Sc3SbTe3 (space group I4_132)
functional: r2SCAN+rVV10
magnetization M: 0.00 Bohr magnetons per atom

Cd7Pt3 (space group Imm2)
functional: r2SCAN meta-GGA
shear modulus of elasticity: 31 GPa
elastic modulus: 82 GPa

WTi3Sc4N8 (space group R-3m)
functional: r2SCAN meta-GGA
cell volume per atom: 10.3 Å³/atom

K3LaO6 (space group P2_13)
functional: HSEsol
E_f: -1.53 eV atom⁻¹

Fe2O3 (space group Cmc2_1)
functional: r2SCAN+U
bulk modulus K: 58 GPa
expt.: Fe2O3 (R-3c): bulk modulus = 206.6 GPa (adiabatic)

AlGaS3 (space group P31c)
functional: r2SCAN+rVV10
E_f: -1.02 eV atom⁻¹

In2CdGeN4 (space group I-42m)
functional: HSE06 hybrid DFT
calculated minimum direct band gap: 1.16 eV
calculated E_g (with SOC): 1.16 eV

Ru2TiCrLa4O12 (space group P2_1/c)
functional: r2SCAN meta-GGA
density: 7.09 g/cm^3
cohesive energy of the solid: 6.44 eV atom⁻¹

AlGaZrGe (space group I-4m2)
functional: r2SCAN meta-GGA
bulk modulus K: 107 GPa

CoGd16Si7O40 (space group P1)
functional: r2SCAN meta-GGA
remark: the magnetic order is undecided
magnetization M: 0.14 Bohr magnetons per atom

Zn4Ag3 (space group P6_3/m), (10-10) slab
functional: r2SCAN meta-GGA
work function: 4.46 eV

NbRb2O3 (space group C2/m)
functional: r2SCAN meta-GGA
density: 3.85 g/cm^3
cohesive energy of the solid: 4.90 eV atom⁻¹

AlIr2RhMgGe (space group Pnma), (001) slab
functional: r2SCAN meta-GGA
remark: on (001), O next to Mg and Rh, H to Ir
final-state energy for H2O dissociation onto adjacent sites (r2SCAN): -0.93 eV

rhombohedral In2O3
functional: r2SCAN+rVV10, with faces that a learned potential relaxed and DFT didn't
formation energy of a 5 nm nanoparticle from MLIP-relaxed slabs (no DFT relaxation): -1.734 eV atom⁻¹

Sc6Nb3C8 (space group P-1)
functional: r2SCAN meta-GGA
density: 4.87 g/cm^3
energy relative to competing phases: -5 meV/atom
cohesive energy of the solid: 6.86 eV atom⁻¹
density of states at the Fermi energy: 0.15 per eV per atom

CoPrGe2 (space group Cmcm), (131) slab
functional: RPBE
adsorption energy of atomic carbon at the GGA-RPBE level: 3.12 eV

Al2Zn4AgLiO8 (space group P2_1/c)
functional: derived from HSE06, and from the study of doping limits (r2SCAN, against HSE06's band edges)
separation of the n-type and p-type Fermi-level pinning energies: 0.74 eV

Mo2Os3Si (space group P63/mmc)
functional: DFT-LDA
E_f: 0.07 eV atom⁻¹

Cd2Pd2Ba (space group I4/mmm)
functional: DFT (PBEsol)
E_f: -0.44 eV atom⁻¹

RhMg4LiF12 (space group I4_1md), (110) slab
functional: r2SCAN meta-GGA
surface energy γ: 0.95 J/m^2

AlNi5Co2 (space group P4/mmm)
functional: r2SCAN meta-GGA
density: 8.41 g/cm^3
energy relative to competing phases: 25 meV/atom
cohesive energy of the solid: 4.74 eV atom⁻¹
density of states at the Fermi energy: 0.71 per eV per atom

Zn2CuErO4 (space group P-3m1), (11-21) slab
functional: r2SCAN meta-GGA
surface energy γ: 1.16 J/m^2

In17N12 (space group R3m)
functional: r2SCAN+rVV10
cell volume per atom: 17.5 Å³/atom

Bi3OTe3 (space group P6_3/m), (11-21) slab
functional: r2SCAN+rVV10
remark: perhaps lowered by a distortion
surface energy γ: 0.35 J/m^2